DFT results

A 2D sheet of Ga₃TeSeS was studied in LDA (remark: doubtful: it includes the strain energy of another functional's geometry), where its E_mix (reference: Ga₃TeSe₂ and Ga₃TeS₂ sheets of the same type) equals 0.599 meV per atom.
A 2D sheet of Ga₆Te₂SeS₃ was studied in HSE06 (remark: doubtful: it includes the strain energy of another functional's geometry), where its E_mix (reference: Ga₃TeSe₂ and Ga₃TeS₂ sheets of the same type) equals 0.589 meV per atom.
Within MACE-MPA-0 (machine-learned potential), a 2D sheet of Ga₆Te₂Se₃S is found to have an E_mix (reference: Ga₃TeSe₂ and Ga₃TeS₂ sheets of the same type) of 2.125 meV per atom.